DFT results

(0 0 1) γ-AlLiO2 surface, 14.1 Å thick film / PBE / CBM depth below vacuum 2.4 eV
(1 0 0) AlInO3 surface (space group C2/m), 18.9 Å thick film / PBE+D3(BJ) / CBM depth below vacuum 4.0 eV